DFT results

| Compound | System | Theory | Shortest adsorbate–surface Al–N distance [angstrom] |
|---|---|---|---|
| AlEt3 adsorbed on bare TiN(100) | non-dissociative adsorption, θ = 0.86 nm⁻² | vdW-DF2 | 2.00 |